First-principles data

[r2SCAN] AgSbS2 in Pnma, (100) surface, 12.3 Å film: E_vac − E_CBM = 4.8 eV
[HSE12s] Sn2Se3Te in Pmn21, sheet, 1 layer (remark: doubtful): E_vac − E_CBM = 5.2 eV
[HISS+SOC] Hf₂PtS₃Se₃, neutral S vacancy (site 2 of 3) in a sheet, supercell size: 27 atoms (remark: doubtful): E_vac − E_CBM = 5.5 eV
[LDA] monoclinic TaOI₂ in C2/m, two-dimensional crystal, thickness 1 layer: E_vac − E_CBM = 4.4 eV
[r2SCAN] CdSbO2Cl in P21/m, (010) surface, 8.0 Å film: E_vac − E_CBM = 3.4 eV
[r2SCAN+SOC] rhombohedral intermetallic BaPt₃(112̄0) surface in R3̄m, 4.5 Å thin film: E_vac − E_CBM = 4.4 eV
[HISS] In2SeS in Pmn21, sheet, 3 layers: E_vac − E_CBM = 4.4 eV
[HSEsol] monoclinic potassium tetrachloridoferrate(III) (KFeCl₄) in P2₁/c, (001) face, 4.9 Å thin film: E_vac − E_CBM = 4.7 eV
[PBEsol] tetragonal Al₂SiSe(110) surface in I4̄2d, 10.1 Å thin film: E_vac − E_CBM = 4.7 eV
[LDA] KTlSe2 in I4/mcm, (100) surface, 12.0 Å film: E_vac − E_CBM = 4.5 eV
[TM] tetragonal magnesium zirconium nitride MgZrN₂(101) surface in I4₁/amd, 8.0 Å thin film: E_vac − E_CBM = 2.6 eV
[r2SCAN] tetragonal ordered Ga₀.₂Al₀.₈As(100) surface in I4̄m2, 8.0 Å thin film: E_vac − E_CBM = 4.1 eV
[LDA] Mo₂S₂SeTe, substitutional P on the Se site in a sheet, site fraction 1/6 (remark: doubtful): E_vac − E_CBM = 5.0 eV
[HSEsol] orthorhombic lanthanum chromium sulfide LaCrS₃(010) surface in Pnma, 5.7 Å thin film: E_vac − E_CBM = 4.6 eV
[PBEsol] orthorhombic In₂Ga₃As₂Sb₃(010) surface in Imm2, 8.6 Å thin film: E_vac − E_CBM = 4.1 eV
[HSE06] tetragonal GaAl₂P₂Sb(100) surface in I4̄m2, 8.0 Å thin film: E_vac − E_CBM = 4.0 eV